When nickel at an interstitial site (Ni_{i}) in corundum-type gallium(III) oxide (q = +2, S = 2/2, without phonon–carrier scattering, orientational average) is calculated with r2SCAN + T-matrix and Boltzmann transport (remark: this method missed its lab check on dopants that give free carriers; the defect's scattering is probably a little low; leaves out scattering by the defect's spin or reorientation), the threshold defect concentration (lowering the lattice thermal conductivity at 300 K by 10%) is 4.6e+19 cm⁻³ and the threshold defect concentration (lowering the lattice thermal conductivity at 300 K by 50%) is 7.9e+20 cm⁻³.
We ran HSE06 (partly with r2SCAN force constants) + T-matrix and Boltzmann transport on interstitial Ni in monoclinic ZrO2 (space group P21/c) (charge +2, no free-carrier scattering, averaged over directions) (remark: the same calculation in r2SCAN missed its lab check on dopants that give free carriers; the defect's scattering is probably a little low; the host's anharmonic force constants fit less well than usual) and found that its threshold defect concentration (lowering the lattice thermal conductivity at 300 K by 10%) is 8.3e+19 cm⁻³.
When interstitial Fe in α-Al2O3 (space group R-3c) (neutral, 2 unpaired electrons, averaged over directions) is calculated with PBEsol (partly with r2SCAN force constants) + T-matrix and Boltzmann transport (remark: the same calculation in r2SCAN missed its lab check; leaves out scattering by the defect's spin or reorientation; may not be converged in the phonon mesh), the threshold defect concentration (lowering the lattice thermal conductivity at 300 K by 10%) is 1.6e+19 cm⁻³ and the threshold defect concentration (lowering the lattice thermal conductivity at 300 K by 50%) is 2.5e+20 cm⁻³.
We ran PBEsol (partly with r2SCAN force constants) + T-matrix and Boltzmann transport on arsenic incorporated on the nitrogen sublattice (As_{N}) in InN (indium(III) nitride) (direction-averaged value for charge-neutral defects) (remark: the same calculation in r2SCAN missed its lab check; the host's gap nearly or wholly closes in this functional) and found that its threshold defect concentration (lowering the lattice thermal conductivity at 300 K by 10%) is 4.8e+18 cm⁻³ and its threshold defect concentration (lowering the lattice thermal conductivity at 300 K by 50%) is 8.6e+19 cm⁻³.